Computed values

- Langmuir–Hinshelwood step cyclo[CCHCH(O)CHCHCH](a) + O(a) → cyclo[CCCH(O)CHCHCH](a) + OH(a) over Mo(110): harmonic transition-state theory on optB88-vdW//rev-vdW-DF2 (remark: the same calculation in rev-vdW-DF2 missed its lab check on barriers) log10 of the forward rate constant in s⁻¹ (200 °C, per site at unit coverages) -7.1, log10 of the forward rate constant in s⁻¹ (300 °C, per site at unit coverages) -3.6, log10 of the forward rate constant in s⁻¹ (400 °C, per site at unit coverages) -1.1, log10 of the backward rate constant in s⁻¹ (300 °C, per site at unit coverages) 5.6
- step in which adsorbed CH3C(C)CCH3 and adsorbed O react to give adsorbed CH3C(C)CCH2 and adsorbed OH on Ru(0001): harmonic transition-state theory on optB88-vdW//rev-vdW-DF2 (remark: the same calculation in rev-vdW-DF2 missed its lab check on barriers) log10 of the forward rate constant in s⁻¹ (200 °C, per site at unit coverages) -1.2, log10 of the forward rate constant in s⁻¹ (300 °C, per site at unit coverages) 1.2, log10 of the forward rate constant in s⁻¹ (400 °C, per site at unit coverages) 2.9, log10 of the backward rate constant in s⁻¹ (300 °C, per site at unit coverages) 4.8